Calculated properties

Formula & Space group & System & Theory & Remark & Effective mass of electrons [mₑ] \\
\hline
RbPbBr3 & Pm-3m & on the lattice of RbCdBr3 & DFT (PBEsol) & doubtful: the gap is so narrow that the bands may be inverted & 0.06 \\
GeSi3O8 & P-4m2 & - & GLLB-SC & - & 0.66 \\
ordered ScGa$_{0.5}$Al$_{0.5}$O$_{3}$ & P-6m2 & - & GLLB-SC & - & 0.64 \\
Y2Sc2InN5 & C2/m & - & DFT (PBEsol) & - & 0.35 \\
Zn$_{6}$SeTe$_{5}$ & P3m1 & - & TASK & - & 0.22 \\
ordered ScIn$_{0.5}$Ga$_{0.5}$O$_{3}$ & R3 & +1.5% biaxial strain in the (0001) plane, other dimensions held & DFT (PBE) & - & 0.42 \\
Y$_{2}$SiWO$_{8}$ & I-4 & +0.5% uniaxial strain along [001] & DFT (PBEsol) & - & 2.05 \\
Ba$_{2}$PbTi$_{3}$O$_{9}$ & P-3m1 & - & DFT (PBEsol) & - & 0.60 \\
CuTe2I & P21/c & +6.75% shear strain between [001] and [010] & PBE+D3(BJ) & doubtful: it relaxed to a cell whose proportions differ from the given one's by over 8% & 0.41 \\
ordered In$_{0.2}$Ga$_{0.4}$Al$_{0.4}$As & Cm & +2% biaxial strain in the (001) plane & r2SCAN+D3(BJ) & - & 0.07 \\
pyrite-type ZnSe2 & Pa-3 & -3% uniaxial strain along [110] & DFT (PBEsol) & doubtful: the k-points may have missed a band edge, or a crossing of bands & 0.41 \\
SnGeS2 & Pmn21 & - & GLLB-SC & doubtful & 0.29 \\
Li2TaNbO6 & R-3 & +3% shear strain between [11-20] and [1-100] & DFT (PBE) & doubtful & 0.62 \\
lithium calcium germanate & I-42m & -1% biaxial strain in the (001) plane & DFT (PBEsol) & - & 0.47 \\
ordered Hf$_{0.5}$Zr$_{0.5}$O$_{2}$ & Pmmn & - & r2SCAN meta-GGA & - & 1.00 \\
ordered ZnS$_{0.6}$Se$_{0.2}$Te$_{0.2}$ & C222 & - & revPBE+D3(BJ) & - & 0.15 \\